We ran v2-sregTM on SiS2 (C2221, no. 20) (remark: doubtful) and found that its directionally averaged hole effective mass (harmonic mean) is 1.512 m0.
We ran SCAN on KCrOsO6 (P312, no. 149) and found that its formation energy is -1.6 eV/atom.
We ran HSE06 on InMnAu2 (Fm-3m) and found that its density of electronic states g(E) within roughly 0.2 eV on either side of the Fermi level is 0.262 states/eV per atom, its spin polarization near the Fermi level is -25.21 % and its maximum local spin moment is 4.335 μB.
We ran PET-OMat-S (machine-learned potential) on NiAgAu2In2 (P3m1, no. 156) and found that its mean atomic volume is 18 A^3/atom.
When SnMnS3 (P21/m, no. 11) (on the lattice of CoMnS3) is calculated with PBEsol, the density of electronic states g(E) within roughly 0.2 eV on either side of the Fermi level is 0.433 states/eV per atom, the spin polarization near the Fermi level is -21.63 % and the maximum local spin moment is 0.399 μB.
We ran HSE06 on Fe5Al3 (Cmmm) (+0.75% uniaxial strain along [001]) (remark: doubtful: the cells may be in different spin or electronic states, so their differences needn't come from the stated change) and found that its density of electronic states g(E) within roughly 0.2 eV on either side of the Fermi level is 0.287 states/eV per atom, its spin polarization near the Fermi level is -17.31 % and its maximum local spin moment is 2.925 μB.
We ran HSE12 on TiHf2VO8 (C222, no. 21) (-1% biaxial strain in the (100) plane) and found that its maximum local spin moment is 0.879 μB.
When CdI2-type VTe2 (+0.5% uniaxial strain along [0001]) is calculated with rev-vdW-DF2, the σ (uniaxial, tension positive) is 0.099 GPa.